## SiOCN (amorphous, 11 at% H, model formula Si40O40N18C10H14), reaction Si-N + HBr → Si-Br + H-N of one molecule with one Si-N bond, one 1.69 Å bond picked for low TS energy, with 2 O and 2 N on the attacked Si and 1 H and 2 Si on the leaving N, whose other bonds make 117° and 135° with the reacting bond
r²SCAN+rVV10 results
remark: the glass is a bond-switching model; the attacked bond doesn't fully break
calculated Γ-point band gap of the product supercell: 4.50 eV

## α-Ge, H_i–S_Ge complex, at the experimental lattice parameters, charge state +1, C_3v symmetry
RPBE results
remark: the cell may be too small
H-Ge bond distance at the defect in the 64-site cell with one k-point: 1.532 Å
S-H bond distance at the defect in the 64-site cell with one k-point: 2.142 Å

## BSG oxide with a 4:15 B-to-Si atomic ratio (simulation cell Si30B8O72), one He atom, lowest-energy interstitial site of one cell, centre 2.92 Å from the nearest pristine host atom, shortest contact with the host He···O 2.93 Å, static configuration
r²SCAN+rVV10 results
remark: the glass is a bond-switching model
net Bader charge of the helium atom: -0.01 e
maximum host-atom displacement: 0.02 Å
distortion energy of the glass matrix: 0.00 eV

## pristine Cu(111), surface Cu atom (bonded to 9 Cu, and to Si and Br of the adsorbate; 0.1 Å above the adsorbate-free surface's top heavy atom) beside reacted SiH2Br2 (split into BrH2Si (on Cu) and Br (on Cu)), surface coverage 1.14 nm⁻²
PBEsol ΔSCF on r²SCAN+rVV10 geometries results
remark: its lab check passed, but had no case like this; other products may be lower
BE(Cu 2p3/2) relative to the Fermi edge with single-line experimental calibration: 932.81 eV
copper 2p3/2 core-electron binding energy shift (ΔCEBE) from the same level in the substrate: 0.00 eV

## monoclinic P21/c HfO2 with 3.12% anion-site N doping and 1.56% of O sites vacant for charge compensation, pseudomorphic to the polar phase's (001) plane biaxially strained by -2%, adopting its own minimum-energy orientation, Hf32O61N2 cell
LDA results
remark: not checked against measurements
mean static dielectric constant at fixed strain: 16.7
strain-clamped static relative permittivity normal to the film, longest cell axis out of plane and unique twofold axis in plane: 14.6
direction-averaged optical permittivity: 5.11
lowest principal static κ at fixed strain: 14.3
intermediate principal value of the clamped static dielectric tensor: 17.6
maximum principal value of the clamped static dielectric tensor (constant strain): 18.1

## wurtzite GaN in P63mc, #186, Li_i–Fe_Ga complex, charge 0, spin 2, about Cs symmetry, nucleus: N with 1 Li at 1.89 Å, 3 Ga at 1.93 to 1.97 Å and 1 Fe at 2.15 Å, 2.15 Å from the atom with the most spin, mean of 2 alike
HSE06 results
isotropic ¹⁴N hfcc: 3.58 MHz
dipolar hyperfine coupling T of ¹⁴N (A∥ = A_iso + 2T): 0.66 MHz
¹⁴N NQCC: -1.15 MHz
η: 0.69
N↑ − N↓ in the atom's Voronoi cell: 0.048 electrons
l = 0 projected spin population in the atom's PAW sphere: 0.005 electrons

## w-AlN, H_i–Ga_Al complex, charge 0, spin 1/2, about Cs symmetry, nucleus: N with 4 Al at 1.88 to 1.90 Å, 2.32 Å from the atom with the most spin
DD-PBE0 on HSE06 geometries results
remark: this charge is never the stable one
isotropic ¹⁴N hfcc: 8.57 MHz
dipolar hyperfine coupling T of ¹⁴N (A∥ = A_iso + 2T): 3.12 MHz
¹⁴N NQCC: -0.04 MHz
N↑ − N↓ in the atom's Voronoi cell: 0.056 electrons

## monoclinic HfO2 in P21/c, Nb on Hf's site next to Si on Hf's site, charge +1, atom: Si with 4 O at 1.64 to 1.72 Å, part of the defect
PBEsol ΔSCF on r²SCAN geometries results
remark: such values missed their lab check; the frozen core may make Si's shifts 10 to 20% too large
Si 2p core-level shift with respect to Si_Hf in the 0 charge state: 0.13 eV

## gaseous OMCTS, name: octamethylcyclotetrasiloxane
G0W0@ωB97X-D3(BJ)//ωB97X-D3(BJ) results
binding energy of occupied level 13 counted down from the HOMO, degenerate levels counted once: 14.5 eV
binding energy of occupied level 14 counted down from the HOMO, degenerate levels counted once: 14.9 eV
binding energy of occupied level 15 counted down from the HOMO, degenerate levels counted once: 14.9 eV
binding energy of occupied level 16 counted down from the HOMO, degenerate levels counted once: 16.1 eV
binding energy of occupied level 17 counted down from the HOMO, degenerate levels counted once: 17.6 eV
binding energy of occupied level 18 counted down from the HOMO, degenerate levels counted once: 18.5 eV

## amorphous phase of In-Ga-Zn-O with 2:1:3 cation stoichiometry, In atom (neighbours O at 2.09, 2.14, 2.18, 2.23 and 2.24 Å; nearest metal Zn at 2.96 Å; 5.12 Å from the defect) at an O vacancy with one H 3.5 Å away (charge 0; as H on metal; the missing O was bonded to 1 Ga and 3 Zn; the metals nearest to the vacant site are Zn at 1.6 Å, Zn at 2.0 Å, Zn at 2.0 Å, Zn at 2.2 Å and Zn at 3.2 Å)
HSE06 on r²SCAN geometries results
remark: a learned potential made the glass; this form is never the stable one in HSE06
site-projected s spin magnetisation (PAW sphere): 0.003 electrons
p-electron spin moment of the atom within its PAW sphere: 0.001 electrons
local d spin magnetization in the PAW sphere: 0.000 electrons

## H interstitial in a stack of amorphous Al2O3 between two TiN(001) electrodes with 5.2 more O per nm², distance 4.4 Å to the electrode's outermost atomic plane, interface 1, in the a-Al2O3 layer, 8.6×10¹³ cm⁻²
HSE06 results
remark: one site in one model; includes another atom's leaving its site; only one void was searched; not checked against measurements
E_f at the electrode's E_F (H2 molecule reference): -1.00 eV

## hydroxylated hexagonal La2O3(0001) (10.0 OH/nm²), Si atom (in Cl5Si2; bonded to 3 Cl and Si, and to O of the surface) of the adsorbed product of the step O-H* + Si2Cl6 → O-Si(SiCl3)Cl2* + HCl (SiCl3 = trichlorosilyl), surface coverage 0.83 nm⁻²
r²SCAN+rVV10 results
remark: one of several forms of this termination; the surface is metastable, as it has a lower form; the product may have lower forms
length of the shortest silicon–chlorine bond: 2.14 Å
d_max(Si–Cl): 2.17 Å
r(Si-Si): 2.35 Å
d(Si–O_surf): 1.78 Å
height above the topmost non-hydrogen atom of the adsorbate-free surface: 1.9 Å

## bare Au(111), ordered monolayer of the phosphonic acid C11H26NO3P (R-PO(OH)2 → RPO3H* + ½ H2, R = 11-aminoundecyl), 3.92 molecules per nm², 2 per cell
rev-vdW-DF2 results
remark: not checked against measurements; without the herringbone reconstruction
average reaction energy per adsorbate (uncoated surface and gas as reference, negative = favourable): -1.34 eV
reaction energy per unit area relative to the uncoated surface and gas-phase molecules (negative = favorable): -5.2 eV/nm²
surface work function prior to functionalisation: 5.49 eV

## indium zinc oxide (amorphous, 5 In per 1 Zn), O atom (bonded to 3 In; 2.53 Å from the defect) at interstitial H (charge -1; as a hydroxyl; nearest metals In at 2.5 Å, In at 2.6 Å, In at 2.6 Å, In at 2.8 Å and In at 2.9 Å)
HSE06 on r²SCAN geometries results
remark: such values missed their lab check; a learned potential made the glass; it may ionize in a larger cell; metals trap two of the electrons, and in HSE06 such forms are almost never as stable as charge +1
¹⁷O C_Q: 4.76 MHz

## cubic SiC in F-43m, #216, Mo_Si at the Si core of the 90° Shockley partial dislocation, Burgers vector 1/6⟨112⟩, line along ⟨110⟩, glide plane (111), core structure: glide set, with the double-period reconstruction, one defect per 12.3 Å of line
r2SCAN results
remark: not checked against measurements
(+1/0) transition level above the bulk valence band maximum for the defect at the dislocation core: 0.89 eV
Fermi level above the bulk VBM at which the defect in the bulk changes between charge states +2 and +1: 0.38 eV
Fermi level above the bulk VBM at which the defect in the bulk changes between charge states +1 and 0: 0.94 eV

## zircon-type ZrSiO4, V_O–F_O complex, charge -2, spin 1/2, about Cs symmetry, nucleus: Zr with 7 O at 2.23 to 2.79 Å and 1 Si at 2.52 Å, with the most spin
PBEsol on HSE06 geometries results
remark: not checked against measurements
e²qQ/h (⁹¹Zr): 8.26 MHz

## Si(100)(2×1)-I, one I atop each dimer atom, etch step (*Si)2(*SiI)SiI + I(g) → Si-I-Si, with the radical bridging the two atoms whose bond has parted (I• breaking the Si-Si back bond), simulation cell with a 1.18 nm² cross-section parallel to the surface
rev-vdW-DF2//r²SCAN+rVV10 results
remark: r2SCAN+rVV10 missed its lab check on barriers; a higher saddle may lie on the way; a lower path may exist; includes the strain of a crowded layer; its electronic state is in doubt; semilocal DFT tends to lower or remove radicals' barriers; the saddle may be that of another motion; without the halogen atom's spin-orbit coupling
transition state energy with respect to the separated reactants: 0.71 eV

## antipolar orthorhombic (Pbca) ZrO2 with La on 9.38% of the cation sites and V on 9.38% of the cation sites, stress-free, one quasi-random Zr26La3V3O64 cell
r²SCAN+rVV10 results
remark: not checked against measurements
calculated E_gap (counting any defect levels): 1.67 eV

## GaAs in F-43m, interstitial F at the Ga core of the Lomer edge dislocation, Burgers vector 1/2⟨110⟩, line along ⟨110⟩, glide plane (001), core structure: 5/7 ring, one defect per 16.0 Å of line
r2SCAN results
remark: the crystal between the cell's cores is strongly sheared
nearest-neighbor distance of F at the dislocation core, charge state +1: 1.92 Å
Loewdin partial charge of the fluorine atom at the dislocation core, for overall defect charge +1: -0.44 e
distance of the lowest-energy site from the dislocation core centre, charge state +1: 0.9 Å
excess Voronoi volume, in the undecorated dislocation core, of the lowest-energy site for defect charge +1: -0.5 %

## polar Pca2₁ phase of ZrO2 with 3.12 cat.% Sr and 6.25 cat.% Nb, at zero stress, single quasirandom Zr29Nb2SrO64 supercell without domain walls, tensor axes: 1 long axis, 3 along P (P = 0 in fluorite)
PBEsol results
remark: not checked against measurements
elastic stiffness coefficient c11 (Voigt notation): 343 GPa
elastic stiffness coefficient c22 (Voigt notation): 360 GPa
elastic stiffness coefficient c33 (Voigt notation): 346 GPa
elastic stiffness coefficient c23 (Voigt notation): 121 GPa
elastic stiffness coefficient c13 (Voigt notation): 105 GPa
elastic stiffness coefficient c12 (Voigt notation): 137 GPa

## non-crystalline GeO2, reaction Ge-O + HCl → Ge-Cl + H-O of one molecule with one Ge-O bond, attack at the Ge of one GeO4 unit, 1.74 Å bond taken as typical, leaving O shared by 2 Ge with a bridging angle of 127°
PBE0-D3(BJ) on r²SCAN+rVV10 geometries results
remark: not checked against measurements; a learned potential made the glass
energy of the pre-reaction complex relative to the gas-phase molecule and the bare glass: -0.40 eV

## interstitial gallium near the interface between amorphous Al2O3 and the underlying amorphous InGaZn4O7, 4.6 Å deep in the amorphous Al2O3 measured from interface #2, number of O bonds 4 for charge +3 e and 1 for charge +1 e
HISS results
remark: one site in one model; shallow levels aren't counted; includes a wider rearrangement of the stack; the defect moves or rebonds away from this site; its depth differs with its charge
lowest-formation-energy charge state across the whole amorphous InGaZn4O7 band gap: 3 e

## gaseous MoF4(OH), name: tetrafluoro(hydroxo)molybdenum
binary-encounter-Bethe (BEB) theory on G0W0 levels//ωB97X-D3(BJ) results
remark: not checked against measurements
total ionisation cross section σ_ion for 12 eV electrons: 0.0619 Å²
total ionisation cross section σ_ion for 15 eV electrons: 0.245 Å²
total ionisation cross section σ_ion for 20 eV electrons: 1.85 Å²
total ionisation cross section σ_ion for 30 eV electrons: 5.13 Å²
total ionisation cross section σ_ion for 50 eV electrons: 8.58 Å²
total ionisation cross section σ_ion for 70 eV electrons: 10.1 Å²

## α-cristobalite SiO2(101) with 4.9 single silanols per nm², reaction O-SiH2(SiH3)* + H2O → O-SiH2(OH)* + SiH4 (co-reactant's ligand exchange; following O-H* + Si3H8 → O-SiH2(SiH3)* + SiH4; the grafted Si is bonded to one O of the surface), 1.63 nm² cell
RPBE//r²SCAN+rVV10 results
remark: r2SCAN+rVV10 missed its lab check on barriers
barrier height ΔE‡ referenced to the adsorbed reactant state: 1.58 eV
TS energy relative to isolated reactants: 1.26 eV
reverse barrier height measured from the adsorbed product state: 2.46 eV